Computed values

Na3Mg2CoO6 in C2/m was studied in r²SCAN+U, where its minimum cobalt–oxygen bond distance d_min equals 1.87 Å, its minimum magnesium–oxygen bond distance d_min equals 2.08 Å and its minimum sodium–oxygen bond distance d_min equals 2.30 Å.
Within r²SCAN+rVV10, CH6ClNO in Pbcm is found to have a minimum hydrogen–oxygen bond distance d_min of 1.00 Å, a minimum hydrogen–nitrogen bond distance d_min of 1.04 Å, a minimum carbon–hydrogen bond distance d_min of 1.09 Å and a minimum hydrogen–chlorine bond distance d_min of 1.98 Å.
Na2PbRhF8 in P2/m was studied in DFT-r2SCAN, where its minimum rhodium–fluorine bond distance d_min equals 1.89 Å, its minimum lead–fluorine bond distance d_min equals 2.23 Å and its minimum sodium–fluorine bond distance d_min equals 2.30 Å.
TiCrMn in Amm2 was studied in DFT-r2SCAN, where its minimum chromium–manganese bond distance d_min equals 2.38 Å, its closest Mn–Mn contact distance equals 2.38 Å, its minimum titanium–chromium bond distance d_min equals 2.79 Å and its minimum titanium–manganese bond distance d_min equals 2.82 Å.
Within DFT-r2SCAN, LaAcPa2O8 in I-4m2 is found to have a minimum protactinium–oxygen bond distance d_min of 2.32 Å, a minimum lanthanum–oxygen bond distance d_min of 2.49 Å and a minimum actinium–oxygen bond distance d_min of 2.52 Å.
Sc2NiZn in P4/mmm was studied in DFT-r2SCAN, where its minimum scandium–nickel bond distance d_min equals 2.74 Å and its minimum scandium–zinc bond distance d_min equals 2.88 Å.
Within r²SCAN+U, Ni2PdF8 in C2/m is found to have a minimum palladium–fluorine bond distance d_min of 1.92 Å and a minimum nickel–fluorine bond distance d_min of 1.95 Å.
Ca7As3N2 in Cmmm was studied in r²SCAN+rVV10, where its minimum calcium–nitrogen bond distance d_min equals 2.30 Å and its minimum calcium–arsenic bond distance d_min equals 3.09 Å.
Ba3Pt4As4 in Immm was studied in DFT-r2SCAN, where its minimum platinum–arsenic bond distance d_min equals 2.49 Å, its minimum barium–platinum bond distance d_min equals 3.29 Å and its minimum barium–arsenic bond distance d_min equals 3.36 Å.
Within DFT-r2SCAN, Mg3Cu2Al7 in R-3m is found to have a minimum copper–aluminum bond distance d_min of 2.49 Å, a closest Al–Al contact distance of 2.66 Å, a minimum magnesium–copper bond distance d_min of 3.11 Å and a minimum magnesium–aluminum bond distance d_min of 3.12 Å.
Within DFT-r2SCAN, LaScCu2Ge2 in P-3m1 is found to have a minimum copper–germanium bond distance d_min of 2.46 Å, a minimum scandium–copper bond distance d_min of 2.78 Å and a minimum lanthanum–germanium bond distance d_min of 3.19 Å.
Within DFT-r2SCAN, CaMg2Au6 in Immm is found to have a closest Au–Au contact distance of 2.68 Å, a minimum magnesium–gold bond distance d_min of 2.87 Å and a minimum calcium–gold bond distance d_min of 3.00 Å.